DFT results

Crystal  Space group  Functional  Volume [Å³ per atom]
LiBaF3  Pm-3m  r2SCAN+rVV10  12